DFT-PBEsol predicts that diffusion of the interstitial H along the Σ19 (331)[1-10] symmetric tilt grain boundary in diamond-cubic Si (charge 0) (remark: not checked against measurements) has a defect segregation energy E$_{seg}$, referenced to the same defect in bulk silicon (negative if bound) of -0.32 eV.